DFT results

With rev-vdW-DF2//r2SCAN+rVV10, we obtain for the reaction [C3H7O]* + Hf(NMe2)4 → NMe2* + [C3H7O]Hf(NMe2)3 (Hf(NMe2)4 = tetrakis(dimethylamido)hafnium) at a full inhibitor layer of isopropanol (bound by iPrOH + OH* → C3H7O* + H2O; 5.0 per nm²) on a-HfO₂ (6.7 OH/nm²) (supercell area of 1.19 nm²) (remark: not checked against measurements; one patch of a glass that a learned potential made) a ΔE, separated reactants → adsorbed products of -0.03 eV. Calculations on TiI4 adsorbed on a full inhibitor layer of aniline (bound by aniline → C6H6N* + ½ H2; 1.9 per nm²) on clean (0001) surface of ruthenium (supercell area of 1.57 nm²) with optB88-vdW//r2SCAN+rVV10 (remark: not checked against measurements) yield an E_ads of the molecule (negative = bound) of -2.90 eV. Calculations on the reaction O-H* + Ru(PhEt)(Et-chd) → O-Ru(Et-chd)(PhEt·H)* (Ru(PhEt)(Et-chd) = (1-ethyl-1,4-cyclohexadiene)(ethylbenzene)ruthenium) on hydroxylated SiO₂(101) in the α-cristobalite phase with 4.9 single (Q³) silanol sites per nm² (supercell area of 1.63 nm²) with optB88-vdW//r2SCAN+rVV10 (remark: r2SCAN+rVV10 missed its lab check on barriers; a lower path may exist) yield an activation barrier from the adsorbed state of 1.74 eV and an energy of the transition state with respect to the separated reactants of 0.58 eV. With rev-vdW-DF2//r2SCAN+rVV10, we obtain for the reaction Mo(PhEt)2 → C16H19Mo* + H* (by C-H scission; Mo(PhEt)2 = bis(ethylbenzene)molybdenum) at a full inhibitor layer of pyridine (bound by pyridine → C5H4N* + ½ H2; 4.7 per nm²), less one molecule per cell, on clean (110) surface of tungsten (supercell area of 1.48 nm²) (remark: not checked against measurements; a higher saddle may lie on the way; a spectator ligand has slipped on or left its metal; a structure isn't fully relaxed; other bonds change too; the inhibitors move aside, over an unknown barrier) an energy of the transition state with respect to the separated reactants of 0.20 eV and a transition-state destabilization by the inhibitor (positive if raised), inhibited minus uninhibited surface at their respective best sites of 3.45 eV. With optB88-vdW//r2SCAN+rVV10, we obtain for MoCl5 adsorbed on a full inhibitor layer of pinacolborane (bound by HBpin + H* → BC6H12O2* + H2; 2.7 per nm²), less one molecule per cell, on a-Al₂O₃ (7.2 OH/nm²) (supercell area of 1.11 nm²) (remark: not checked against measurements; includes a rearrangement of the surface; one patch of a glass that a learned potential made; the slab has a lower form) an E_ads of the molecule (negative = bound) of -1.40 eV. Calculations on tricarbonyl(trimethylenemethane)ruthenium adsorbed on a full inhibitor layer of pivalic acid (bound by tBuCOOH → C5H9O2* + ½ H2; 3.4 per nm²), less one molecule per cell, on bare Cu(111) (1.48 nm² cell, gas at 10 Pa) with transition-state theory on r2SCAN+rVV10 (remark: not checked against measurements; the inhibitors move aside, over an unknown barrier; with estimated vibrations) yield a log10 of the equilibrium fractional coverage by the intact molecule at 250 °C, ignoring reactions of -2.7. With r2SCAN+rVV10, we obtain for the reaction MoF6 → MoF5* + F* at a full inhibitor layer of butylphosphonic acid (bound by BuPO3H2 → PC4H10O3* + ½ H2; 5.9 per nm²) on bare Mo(110) (1.54 nm² cell) (remark: not checked against measurements; a structure isn't fully relaxed; from a constrained structure, not a true saddle; its electronic state is in doubt; the inhibitors move aside, over an unknown barrier) an energy of the transition state with respect to the separated reactants of 3.97 eV and a transition-state destabilization by the inhibitor (positive if raised), inhibited minus uninhibited surface at their respective best sites of 7.35 eV. Calculations on the reaction RuCp2 → Ru(C5H5)* + C5H5* (RuCp2 = bis(cyclopentadienyl)ruthenium) on hydroxyl-covered wurtzite ZnO(0001) (bridging OH coverage 5.6 nm⁻²) (supercell area of 1.08 nm²) with HSE06-D3(BJ)//r2SCAN+rVV10 (remark: r2SCAN+rVV10 missed its lab check on barriers; from a constrained structure, not a true saddle; the polar slab has an unscreened field) yield an activation barrier from the adsorbed state of 1.45 eV and an energy of the transition state with respect to the separated reactants of 0.61 eV. With r2SCAN+rVV10, we obtain for MoO2Cl2 adsorbed on a full inhibitor layer of trimethoxy(propyl)silane (bound by Si(nPr)(OMe)3 → SiC6H15O3* + ½ H2; 1.4 per nm²), less one molecule per cell, on clean (0001) surface of cobalt (supercell area of 1.47 nm²) (remark: not checked against measurements) an E_ads of the molecule (negative = bound) of -2.88 eV. Calculations on the reaction WOCl4 → WOCl3* + Cl* at a full inhibitor layer of butanethiol (bound by BuSH → C4H9S* + ½ H2; 5.6 per nm²), less one molecule per cell, on clean TiN(100) surface (supercell area 1.78 nm², p_gas = 10 Pa) with transition-state theory on rev-vdW-DF2//r2SCAN+rVV10 (remark: not checked against measurements; other bonds change too; the adsorbed precursor is ionized, so this holds only at about one per cell; the inhibitors move aside, over an unknown barrier; the reference layer relaxed to a lower form; the top may be a constrained point on the way into the layer; with estimated vibrations) yield a decadic logarithm of the rate coefficient in s⁻¹ for reaction out of the adsorbed state at 400 °C of 2.5. With transition-state theory on r2SCAN+rVV10, we obtain for the reaction Mo(NMe2)3* + H2 → MoH(NMe2)2* + HNMe2 on disordered RuO2 layer on Ru(0001), with 3.8 OH per nm² (a model of ruthenium's native oxide), carrying the product of O-H* + Mo(NMe2)4 → O-Mo(NMe2)3* + HNMe2 (1.57 nm² cell, gas at 10 Pa) (remark: not checked against measurements; one patch of a glass that a learned potential made; the precursor's own reaction is doubtful) a log10 of the net rate per site in s⁻¹ at 150 °C, ignoring competing reactions of -18.0, a log10 of the net rate per site in s⁻¹ at 250 °C, ignoring competing reactions of -14.1, a log10 of the net rate per site in s⁻¹ at 350 °C, ignoring competing reactions of -11.4 and a log10 of the net rate per site in s⁻¹ at 450 °C, ignoring competing reactions of -9.4. Calculations on the reaction O-H* + Hf(NEtMe)4 → O-Hf(NEtMe)3* + HNEtMe (Hf(NEtMe)4 = tetrakis(ethylmethylamido)hafnium) on a-InGaZnO₄ (6.9 OH/nm²) (supercell area 2.33 nm², p_gas = 10 Pa) with transition-state theory on rev-vdW-DF2//r2SCAN+rVV10 (remark: this method missed its lab check on sticking probabilities; one patch of a glass that a learned potential made; other bonds change too; the slab has a lower form) yield a log10 of the backward rate constant (s⁻¹) at 250 °C of 7.9 and a decadic logarithm of the reaction probability per incident molecule at 250 °C of 0.0. With r2SCAN+rVV10, we obtain for the reaction O-H* + TiCl4 → O-TiCl3* + HCl at a full inhibitor layer of acetylacetone (enol) (bound by Hacac + OH* → C5H7O2* + H2O; 2.0 per nm²) on a-TiO₂ (4.1 OH/nm²) (supercell area of 1.46 nm²) (remark: not checked against measurements; one patch of a glass that a learned potential made) a reaction energy including product desorption, relative to the separated reactants of -0.21 eV. Calculations on bis(ethylcyclopentadienyl)ruthenium adsorbed on a full inhibitor layer of bis(dimethylamino)dimethylsilane (bound by SiMe2(NMe2)2 + H* → SiC4H12N* + C2H7N; 2.0 per nm²) on Mo native oxide, modeled as a-MoO₃ with 4.1 OH/nm² (supercell area of 1.46 nm²) with transition-state theory on rev-vdW-DF2//r2SCAN+rVV10 (remark: not checked against measurements; one patch of a glass that a learned potential made; with estimated vibrations) yield an activation energy for molecular desorption from the Arrhenius equation at 250 °C of 0.57 eV, a base-10 logarithm of the rate constant for desorption of the intact molecule in s⁻¹ at 150 °C of 11.4 and a base-10 logarithm of the rate constant for desorption of the intact molecule in s⁻¹ at 250 °C of 12.7. With optB88-vdW//r2SCAN+rVV10, we obtain for the reaction Hf(NEtMe)4 → Hf(NEtMe)3* + NEtMe* (opening one of the surface's Si-N bonds; Hf(NEtMe)4 = tetrakis(ethylmethylamido)hafnium) on a-Si₃N₄ with 4.3 F/nm² and 4.3 NH/nm² (supercell area of 1.16 nm²) (remark: not checked against measurements; its edge-sharing tetrahedra may be unusually reactive; one patch of a glass that a learned potential made; the slab has a lower form) a ΔE, separated reactants → adsorbed products of -1.77 eV. Calculations on the initial uptake of bis(cyclopentadienyl)dihydridomolybdenum with no inhibitor on natively oxidised molybdenum (modelled by amorphous MoO₃ with 4.1 OH per square nanometre) against amorphous SiO₂ with 4.1 OH per square nanometre (precursor gas at 10 Pa) with transition-state theory on r2SCAN+rVV10 (no better than guessing on published processes) (remark: this method missed its lab check on sticking probabilities; first steps on ideal surfaces, not a film's selectivity; one patch of a glass that a learned potential made; the limits are for a further step that takes 1 s or no time; the slab has a lower form; this approach missed its lab check on selectivity; uptake on SiO2 may be too high; uptake on oxidised Mo is rough) yield a lower bound of log10 of the oxidized-Mo-to-SiO₂ uptake-rate ratio at 250 °C of -7.0 and a lower bound of log10 of the oxidized-Mo-to-SiO₂ uptake-rate ratio at 350 °C of -6.3. With transition-state theory on optB88-vdW//r2SCAN+rVV10, we obtain for the reaction HfCl4 → HfCl3* + Cl* at a full inhibitor layer of (dimethylamino)trimethylsilane (bound by SiMe3(NMe2) → SiC5H14N* + H*; 2.7 per nm²) on bare Si-Co-Si-terminated CoSi₂(111) surface (supercell area 1.10 nm², p_gas = 10 Pa) (remark: not checked against measurements; a surface atom is drawn up, over an unknown barrier; from a constrained structure, not a true saddle; the product can fall back, so it assumes a further step that takes 1 s; the top may be a constrained point on the way into the layer; with estimated vibrations) a log10 of the net rate per site in s⁻¹ at 150 °C, ignoring competing reactions of -17.8, a log10 of the net rate per site in s⁻¹ at 250 °C, ignoring competing reactions of -16.9 and a log10 of the net rate per site in s⁻¹ at 350 °C, ignoring competing reactions of -16.3.